Calculated properties

With HSE06-D3(BJ)//r²SCAN+rVV10, we obtain for the reaction Mo(cht)(CO)2* + H2 → Mo(cht)(CO)(H2)* + CO (with further changes of bonds) on amorphous HfO2 (6.7 OH·nm⁻²) following chemisorption of Mo(cht)(CO)3 as Mo(cht)(CO)2* + CO (lateral cell area: 1.19 nm²) (remark: not checked against measurements; one patch of a glass that a learned potential made; the precursor's own reaction is doubtful; the reference surface relaxed to a lower form; the surface rearranged as it relaxed) a reaction energy (from the separated reactants to the adsorbed products) of 1.28 eV.

Calculations on the reaction Ru(chd)(CO)3 → Ru(chd)(CO)2* + CO* (Ru(chd)(CO)3 = tricarbonyl(1,3-cyclohexadiene)ruthenium) at a full inhibitor layer of 3-hexyne (bound by hexyne → C6H9* + ½ H2; 2.8 per nm²) on bare TiN(100) slab (lateral cell area: 1.78 nm²) with r²SCAN+rVV10 (remark: not checked against measurements) yield a reaction energy (from the separated reactants to the adsorbed products) of 0.56 eV.

Calculations on the reaction Co(CO)3(NO) → Co(CO)2(NO)* + CO* on clean Ru(0001) surface (surface cell area 1.01 nm², p = 10 Pa) with transition-state theory on optB88-vdW//r²SCAN+rVV10 (remark: r2SCAN+rVV10 missed its lab check on sticking probabilities; the saddle may be that of another motion) yield a Arrhenius activation energy of the reaction from the adsorbed state (250 °C) of 0.09 eV, a log10 of the rate constant of the reaction from the adsorbed state in s⁻¹ (250 °C) of 12.6, a log10 of the reverse rate constant in s⁻¹ (250 °C) of 9.6 and a log10 of the forward rate per site in s⁻¹, ignoring the reverse reaction (250 °C) of 4.2.

With transition-state theory on optB88-vdW//r²SCAN+rVV10, we obtain for the reaction C4H11O3Si* + H2 → Si(nBu)(OH)3 + H* at a full inhibitor layer of butyltrihydroxysilane (bound by Si(nBu)(OH)3 → SiC4H11O3* + ½ H2; 5.4 per nm²) on clean W(110) surface (surface cell area 1.48 nm², p = 10 Pa) (remark: r2SCAN+rVV10 missed its lab check on layers' densities and losses; may be too slow, as its settled product isn't used) a Arrhenius activation energy of desorption of the gaseous product (250 °C) of 1.33 eV and a log10 of the rate constant of desorption of the gaseous product in s⁻¹ (250 °C) of 9.5.

With transition-state theory on rev-vdW-DF2//r²SCAN+rVV10, we obtain for the reaction O-H* + Ru(tmm)(CO)3 → O-Ru(CO)3(tmm·H)* (Ru(tmm)(CO)3 = tricarbonyl(trimethylenemethane)ruthenium) at a full inhibitor layer of (dimethylamino)trimethylsilane (bound by SiMe3(NMe2) + H* → SiC3H9* + C2H7N; 2.5 per nm²), less one molecule per cell, on (101) face of α-cristobalite (SiO2) bearing 4.9 single silanol groups per square nanometer (surface cell area 1.63 nm², p = 10 Pa) (remark: not checked against measurements; the product can fall back, so it assumes a further step that takes 1 s; with estimated vibrations) a log10 of the net rate per site in s⁻¹, ignoring competing reactions (150 °C) of -10.1, a log10 of the net rate per site in s⁻¹, ignoring competing reactions (250 °C) of -10.8 and a log10 of the net rate per site in s⁻¹, ignoring competing reactions (350 °C) of -11.3.

With transition-state theory on optB88-vdW//r²SCAN+rVV10, we obtain for the reaction Ru(EtCp)2 → C14H17Ru* + H* (by C-H scission; Ru(EtCp)2 = bis(ethylcyclopentadienyl)ruthenium) at a full inhibitor layer of butylphosphonic acid (bound by BuPO3H2 + OH* → PC4H10O3* + H2O; 3.8 per nm²), less one molecule per cell, on disordered RuO2 layer on Ru(0001), with 3.8 OH per nm² (a model of ruthenium's native oxide) (1.57 nm² cell, gas at 10 Pa) (remark: not checked against measurements; a higher saddle may lie on the way; an unconfirmed saddle; its electronic state is in doubt; one patch of a glass that a learned potential made; the product can fall back, so it assumes a further step that takes 1 s; the reference layer relaxed to a lower form; with estimated vibrations) a log10 of the net rate per site in s⁻¹, ignoring competing reactions (150 °C) of -24.3, a log10 of the net rate per site in s⁻¹, ignoring competing reactions (250 °C) of -22.3 and a log10 of the net rate per site in s⁻¹, ignoring competing reactions (350 °C) of -21.1.

With transition-state theory on optB88-vdW//r²SCAN+rVV10, we obtain for the reaction Ru(EtCp)2 → Ru(EtCp)* + EtCp* (Ru(EtCp)2 = bis(ethylcyclopentadienyl)ruthenium) at a full inhibitor layer of octylphosphonic acid (bound by OctPO3H2 → PC8H18O3* + ½ H2; 5.4 per nm²), less one molecule per cell, on clean Cu(111) surface (surface cell area 1.48 nm², p = 10 Pa) (remark: not checked against measurements; a surface atom is drawn up, over an unknown barrier; an inhibitor lifts off the surface, over an unknown barrier; from a constrained structure, not a true saddle; includes a rearrangement of the surface; the final products' energy is unknown; the inhibitors move aside, over an unknown barrier; the reference layer relaxed to a lower form; with estimated vibrations) a log10 of the net rate per site in s⁻¹, ignoring competing reactions (150 °C) of -43.9, a log10 of the net rate per site in s⁻¹, ignoring competing reactions (250 °C) of -35.6 and a log10 of the net rate per site in s⁻¹, ignoring competing reactions (350 °C) of -30.0.

Calculations on H2O adsorbed on a full inhibitor layer of butylphosphonic acid (bound by BuPO3H2 + OH* → PC4H10O3* + H2O; 3.4 per nm²) on amorphous MoO3 with 4.1 × 10¹⁴ OH/cm² (model of Mo native oxide) (lateral cell area: 1.46 nm²) with r²SCAN+rVV10 (remark: this method missed its lab check on layers' densities and losses; one patch of a glass that a learned potential made) yield a molecular adsorption energy (negative if bound) of -0.46 eV.

Calculations on the reaction [C4H9S]* + MoCl5 → Cl* + [C4H9S]MoCl4 at a full inhibitor layer of butanethiol (bound by BuSH + OH* → C4H9S* + H2O; 5.8 per nm²) on hydroxylated hexagonal La2O3(0001) (10.0 OH/nm²) (lateral cell area: 1.20 nm²) with rev-vdW-DF2//r²SCAN+rVV10 (remark: not checked against measurements; other bonds change too; the slab has a lower form; the surface has many forms, and lower ones may exist) yield a reaction energy (from the separated reactants to the adsorbed products) of -1.54 eV and a reaction energy (from the separated reactants to the separated products) of -0.87 eV.